Calculated properties

crystal; case; functional; remark; result
H-covered Ge(100)-(2×1) at 1 ML (one H per dimer atom); reaction Ge-H* + WF6 → Ge-WF5* + HF (ligand exchange on a hydrogen-ended surface), 1.28 nm² simulation cell; HSE06-D3(BJ)//r2SCAN+rVV10 with a ωB97M-V cluster correction; not checked against measurements; "activation energy with respect to the adsorbed reactant 1.84 eV; ΔETS with reactants at infinite separation as reference 1.45 eV; Eb,rev referenced to the adsorbed products 1.00 eV; overall energy barrier including desorption (largest rise from any state to a later one) 1.84 eV"
Co on W's site in free-standing monolayer 2H-WS2; -; r2SCAN+rVV10; -; most stable charge state for EF at midgap 0.00 e
amorphous oxide with a metal composition of In:Ga:Zn = 5:1:3; "In atom (neighbours O at 2.05, 2.13, 2.22 and 2.30 Å; H at 1.89 Å; nearest metal Ga at 2.95 Å; 1.89 Å from the defect) at an O vacancy holding one H (charge +1; as H on metal; the missing O was bonded to 2 In and 1 Zn; nearest metals In at 2.1 Å, In at 2.1 Å, Zn at 2.2 Å, In at 3.2 Å and Zn at 3.2 Å)"; LAK on r2SCAN geometries; "such values missed their lab check, which had only other elements; a learned potential made the glass; the sign means little, as η is near 1"; "quadrupole coupling constant C_Q of ¹¹⁵In 232 MHz; asymmetry parameter of the nuclear quadrupole interaction 0.95"
monoclinic P21/c ZrO2; relaxed lattice, no epitaxial constraint; DFT (r2SCAN); not checked against measurements; energy above the polar orthorhombic phase (Pca2_1) -50.4 meV per formula unit
reaction TiCpCl3(g) + 4 Al(CH3)3(g) → Al3Ti(s) + AlCl3(g) + 17/5 CpH(g) + 103/10 H2(g); -; RPBE//rev-vdW-DF2; this method missed its lab check, putting depositions too far uphill; "electronic energy of reaction 7.13 eV; ΔG_rxn (200 °C, each gas at 1 bar) 1.41 eV; ΔG_rxn (300 °C, each gas at 1 bar) 0.55 eV; ΔG_rxn (400 °C, each gas at 1 bar) -0.31 eV"
aqueous Si-Ge scission with HCl as the etching species (SiH2(GeH3)-GeH3 cluster for SiGe); 3 more waters included explicitly, 1 mol dm⁻³ etchant with its components already associated, proceeds directly with no adduct; LC-ωPBE-D3(BJ)/SMD//B3LYP-D4; "this method missed its lab check; in ωB97M-V/SMD it lies below a neighboring minimum, so is no barrier from that side"; ΔG of TS2 vs. separated reactants (H transfer, 25 °C) 116.5 kJ mol⁻¹
H–Si(100)(2×1) with one Si–H bond per dimer atom; "F atom (bonded to Si of the surface; one of 2 alike) of reacted F2 (split into 2 × F (on Si)), adsorption density 0.85 nm⁻²"; PBEsol ΔSCF on r2SCAN+rVV10 geometries; other products may be lower; BE(F 1s) relative to E_vac of the surface prior to adsorption (single-line experimental calibration) 690.63 eV
elementary step CH3NH* + * → CH3N* + H* on Cu(111); -; harmonic transition-state theory on rev-vdW-DF2; this method missed its lab check on barriers; "log10(kf/s⁻¹) at 200 °C 1.5; log10(kf/s⁻¹) at 300 °C 3.6; log10(kf/s⁻¹) at 400 °C 5.1; base-10 logarithm of the per-site reverse rate constant in s⁻¹ at 300 °C and unit coverages 5.3"